r2SCAN run on amorphous In-Ga-Zn oxide (In:Ga:Zn = 1:1:2), Zn atom (neighbours O at 1.90, 1.98, 1.98 and 1.99 Å; nearest metal In at 3.01 Å; 2.33 Å from the defect) at interstitial H (charge +1; as a hydroxyl; nearest metals Zn at 2.3 Å, In at 2.6 Å, In at 2.8 Å, Ga at 2.8 Å and Zn at 3.3 Å) (remark: such values missed their lab check; a learned potential made the glass) finished: ⁶⁷Zn C_Q = 12.6 MHz, η (EFG) = 0.85
HSE06 on r²SCAN geometries run on amorphous In-Ga-Zn oxide (In:Ga:Zn = 5:1:6), Zn atom (bonded to 5 O at 1.98 to 2.29 Å), defect-free, quenched sample 3 (remark: such values missed their lab check; a learned potential made the glass) finished: ⁶⁷Zn C_Q = 20.6 MHz
r2SCAN run on In-Ga-Zn oxide (amorphous, 1:3:2 metal atomic ratio), Zn atom (bonded to 4 O; 3.99 Å from the defect) at an O vacancy holding one H (charge +1; as H on metal; the missing O was bonded to 3 Ga; nearest metals Ga at 1.7 Å, Ga at 1.9 Å, Ga at 2.0 Å, Zn at 3.5 Å and Zn at 3.5 Å) (remark: such values missed their lab check; a learned potential made the glass) finished: ⁶⁷Zn C_Q = -13.9 MHz, η (EFG) = 0.42
LAK on r²SCAN geometries run on InGaZnO₄ (amorphous, low density, 5.24 g/cm³), Zn atom (neighbours O at 1.91, 1.93 and 2.08 Å; H at 1.61 Å; nearest metal Zn at 2.83 Å; 1.61 Å from the defect) at interstitial H (charge -1; as H on metal; nearest metals Zn at 1.6 Å, Zn at 1.7 Å, Ga at 3.0 Å, In at 3.1 Å and Zn at 3.1 Å) (remark: such values missed their lab check; a learned potential made the glass; usually not the lowest form at this charge; includes a lasting rearrangement of the glass) finished: ⁶⁷Zn C_Q = 22.2 MHz, η (EFG) = 0.15
LAK on r²SCAN geometries run on In-Ga-Zn oxide (amorphous, 5:1:3 metal atomic ratio), Zn atom (bonded to 3 O and 1 H; to 4 O without the defect; 1.77 Å from the defect) at an O vacancy holding one H (charge +1; as H on metal; the missing O was bonded to 1 Ga and 2 Zn; nearest metals Ga at 1.9 Å, Zn at 2.0 Å, Zn at 2.3 Å, In at 3.0 Å and Ga at 3.4 Å) (remark: such values missed their lab check; a learned potential made the glass; the sign means little, as η is near 1) finished: ⁶⁷Zn C_Q = 18.4 MHz
r2SCAN run on amorphous In-Zn oxide (In:Zn = 1:3), Zn atom (bonded to 4 O; 3.71 Å from the defect) at an O vacancy holding one H (charge +1; as H on metal; the missing O was bonded to 4 Zn; nearest metals Zn at 1.7 Å, Zn at 2.0 Å, Zn at 2.4 Å, Zn at 2.6 Å and Zn at 3.4 Å) (remark: such values missed their lab check; a learned potential made the glass; includes a lasting rearrangement of the glass; the sign means little, as η is near 1) finished: ⁶⁷Zn C_Q = 20.6 MHz, η (EFG) = 0.92
HSE06 on r²SCAN geometries run on amorphous ternary oxide containing gallium and zinc in a mole ratio of 1 to 5, Zn atom (bonded to 4 O at 1.89 to 2.13 Å) (the lower in coupling of 2 such), defect-free quenched configuration #1 (remark: such values missed their lab check; a learned potential made the glass) finished: ⁶⁷Zn C_Q = 28.3 MHz
r2SCAN run on amorphous Ga-Zn oxide (Ga:Zn = 1:2), Zn atom (bonded to 4 O; 3.25 Å from the defect) at interstitial H (charge -1; as H on metal; nearest metals Zn at 1.7 Å, Zn at 1.7 Å, Zn at 2.8 Å, Ga at 2.8 Å and Zn at 3.1 Å) (remark: such values missed their lab check; a learned potential made the glass; usually not the lowest form at this charge) finished: ⁶⁷Zn C_Q = 25.8 MHz, η (EFG) = 0.56